Computed values

C<sub>20</sub>H<sub>14</sub>I<sub>2</sub>N<sub>4</sub>O<sub>2</sub> in No. 2
functional: r2SCAN+rVV10
nearest neighbours (H–N): 1.02 Å
nearest neighbours (C–H): 1.08 Å
nearest neighbours (C–C): 1.23 Å
nearest neighbours (C–O): 1.24 Å
nearest neighbours (C–N): 1.33 Å
nearest neighbours (C–I): 1.99 Å

ScPdCu in Cmcm
functional: DFT-r2SCAN
nearest neighbours (Cu–Cu): 2.56 Å
nearest neighbours (Pd–Cu): 2.63 Å
nearest neighbours (Sc–Pd): 2.74 Å

Cd<sub>6</sub>FeO<sub>8</sub> in No. 139
functional: r2SCAN+U
nearest neighbours (Fe–O): 1.91 Å
nearest neighbours (Cd–O): 2.30 Å

NiPdSb<sub>6</sub> in No. 12
functional: r2SCAN+rVV10
nearest neighbours (Ni–Sb): 2.56 Å
nearest neighbours (Pd–Sb): 2.66 Å

C<sub>13</sub>H<sub>9</sub>BrO in No. 2
functional: r2SCAN+rVV10
nearest neighbours (C–H): 1.08 Å
nearest neighbours (C–O): 1.23 Å
nearest neighbours (C–C): 1.38 Å
nearest neighbours (C–Br): 1.90 Å

YFePdGe<sub>2</sub> in No. 119
functional: DFT-r2SCAN
nearest neighbours (Ge–Ge): 2.46 Å
nearest neighbours (Fe–Ge): 2.47 Å
nearest neighbours (Pd–Ge): 2.47 Å
nearest neighbours (Y–Ge): 3.16 Å

C<sub>8</sub>H<sub>6</sub>CrO<sub>4</sub> in No. 2
functional: r2SCAN+rVV10
nearest neighbours (H–C): 1.08 Å
nearest neighbours (C–O): 1.15 Å
nearest neighbours (Cr–C): 1.83 Å

Tl2Tb2HfS6 in C2/m
functional: r2SCAN+rVV10
nearest neighbours (Hf–S): 2.56 Å
nearest neighbours (Tb–S): 2.74 Å
nearest neighbours (Tl–S): 3.15 Å